According to r2SCAN, KTlPb2Cl6 in R3 (+3% biaxial strain in the (10-10) plane) has a mean atomic volume of 34 Å³ per atom.

At the PBEsol level, Mn2OsSi in Pmmm, #47 (remark: doubtful) shows a mean atomic volume of 12 Å³ per atom.

According to HSE06, GaAlNP in R3m, #160 (+0.5% (0001) biaxial strain) has a mean atomic volume of 16 Å³ per atom.

According to PBEsol, K2MnCl4Br2 in I4/mmm, #139 (+2.4% (001) biaxial strain) has a mean atomic volume of 27 Å³ per atom.

At the PET-OMAD-S (machine-learned potential) level, CsLiZnSe2 in I-4m2 shows a mean atomic volume of 25 Å³ per atom.

At the optB88-vdW level, Li3LaAs2 in P-3m1, #164 shows a mean atomic volume of 19 Å³ per atom.

According to HSE06, Ti2Mo2C3N in Cmmm has a mean atomic volume of 10 Å³ per atom.

At the r2SCAN+SOC level, Nb4W3Mo2 in P-3m1, #164 shows a mean atomic volume of 17 Å³ per atom.